First-principles data

When PuRhMnO₆ [#15] is calculated with r²SCAN+U, the calculated min. direct gap is 0.27 eV and the calculated band gap including spin-orbit coupling is 0.20 eV. When CuTb₂LiO₂Se₂ [#115] is calculated with r²SCAN, the Cu quadrupolar coupling magnitude is 4.03 MHz, the highest NQR transition frequency for Cu is 2.02 MHz, the Vzz(Se) is 7.63 ×10²¹ V/m² and the quadrupole asymmetry parameter for selenium is 0.85. When Ir₈LaCa₃ [#156] is calculated with r²SCAN, the elastic shear modulus is 73.7 GPa, the elastic modulus (E) is 195 GPa, the Poisson ratio (ν) is 0.32, the crystallographic density Dx is 13.7 g/cm³, the bulk modulus of elasticity is 183 GPa and the universal anisotropy index A^U is 0.27. When InZnSrBa [#216] is calculated with r²SCAN, the per-atom electron population of the occupied Ba(5p) states is 6.0, the occupied Ba 5p band center relative to the Fermi level is -13.76 eV, the per-atom electron population of the occupied Zn(3d) states is 10, the occupied Zn 3d band center relative to the Fermi level is -7.15 eV, the per-atom electron population of the occupied In(5s) states is 1.7 and the occupied In 5s band center relative to the Fermi level is -4.98 eV. We ran r²SCAN on Pt₄IrRh₅ [#123] and found that its resistivity × MFP, worst axis is 7.87 ×10⁻¹⁶ Ω m² and its transport spin polarization Pt is -11 %. We ran HSE on Rb2Cu2Si8O19 [P21/m] and found that its highest Cu on-site moment magnitude within atom-centered spheres is 0.76 Bohr magnetons. When Bi₂NiMg₆ [#189] is calculated with r²SCAN, the average net Bader charge per Mg atom is 1.45 e, the average net Bader charge per Ni atom is -4.54 e and the average net Bader charge per Bi atom is -2.08 e. We ran r²SCAN+rVV10 on Y4ScTe5 [I4/m] and found that its average volume of yttrium atoms by Bader partitioning is 17.2 Å³, its average volume of scandium atoms by Bader partitioning is 13.1 Å³ and its average volume of tellurium atoms by Bader partitioning is 40.0 Å³. We ran r²SCAN on SrAl3Si [I4mm] and found that its CIE L* is 81, its color coordinate a* is -3, its CIELAB b* is 0.00 and its chroma in the CIE L*a*b* colour space is 3. When ZrGd₃O [#221] is calculated with r²SCAN, the per-atom electron population of the occupied O(2p) states is 4.8 and the occupied O 2p band center relative to the Fermi level is -5.49 eV. We ran r²SCAN+U on NiBi₂YO₆ [#146] and found that its effective hole mass parallel to the ab plane is 8.6 m_0 and its c-axis hole effective mass is 19 m_0. We ran r²SCAN with spin–orbit coupling on KLiPtCl6 [P312] and found that its spin splitting ΔEVB is 170 meV and its SOC-induced conduction-band spin splitting is 26 meV. When Cs2LiYAt6 [Fm-3m] is calculated with r²SCAN+rVV10 shifted to the HSE06 gap, the refractive index in the long-wavelength limit is 2.08, the ε∞ is 4.31, the refractive index at a wavelength of 589 nm is 2.18, the constringence is 14, the photon energy at which the direct absorption coefficient reaches 1 μm⁻¹ is 3.65 eV and the calculated E_onset − Eg is 0.15 eV. When FeMgLa₂O₆ [#12] is calculated with r²SCAN+U, the conduction-band effective mass is 33.00 m_0. When Sr4AlSi3 [Pmm2] is calculated with r²SCAN, the ε2 at 3 eV excluding the intraband (Drude) term is 11 and the ε2 at 5 eV excluding the intraband (Drude) term is 6.4. When NdMoReO8 [P21/c] is calculated with r²SCAN, the second-order elastic constant C11 is 44.4 GPa, the second-order elastic constant C12 is 17.4 GPa, the second-order elastic constant C13 is 20.7 GPa, the second-order elastic constant C22 is 36.8 GPa, the second-order elastic constant C23 is 6.1 GPa and the second-order elastic constant C33 is 77.0 GPa. We ran r²SCAN on ordered CuGaSe₀.₅S₁.₅ [#5] and found that its Vzz(Cu) is 1.61 ×10²¹ V/m², its quadrupole asymmetry parameter for copper is 0.31, its Cu quadrupolar coupling magnitude is 8.56 MHz, its highest NQR transition frequency for Cu is 4.35 MHz, its Vzz(Ga) is -0.45 ×10²¹ V/m² and its quadrupole asymmetry parameter for gallium is 0.74. When TiRu4Si3 [Pmmm] is calculated with r²SCAN, the ε2 at 3 eV excluding the intraband (Drude) term is 24 and the ε2 at 5 eV excluding the intraband (Drude) term is 12. We ran r²SCAN+rVV10 on Y₆GeTe₃S₂ [#12] and found that its density of states at the Fermi level with spin-orbit coupling is 0.38 per eV per atom. We ran r²SCAN on Al₄ZnPd₅ [#123] and found that its resistivity × MFP, worst axis is 9.89 ×10⁻¹⁶ Ω m². When AuCuBa₂P₂ [#187] is calculated with r²SCAN+rVV10, the average volume of barium atoms by Bader partitioning is 25.6 Å³, the average volume of copper atoms by Bader partitioning is 17.8 Å³, the average volume of gold atoms by Bader partitioning is 25.1 Å³ and the average volume of phosphorus atoms by Bader partitioning is 25.7 Å³. When C₁₃H₉NO₄ [#2] is calculated with r²SCAN+rVV10, the second-order elastic constant C11 is 29.9 GPa, the second-order elastic constant C12 is 12.2 GPa, the second-order elastic constant C13 is 12.1 GPa, the second-order elastic constant C22 is 18.3 GPa, the second-order elastic constant C23 is 6.4 GPa and the second-order elastic constant C33 is 40.5 GPa. When C₁₈H₂₄N₄O₈S₂ [#2] is calculated with r²SCAN+rVV10, the energy offset between the first and second valence bands is 0.28 eV. When C₁₄H₁₆N₂O₆Zn [#2] is calculated with r²SCAN+rVV10, the electron mass 22° off the a-axis is 0.94 m_0, the effective mass mn* for electrons 17° away from [111] is 2.2 m_0 and the effective mass of electrons at an angle of 28° to the crystallographic b axis is 5.8 m_0.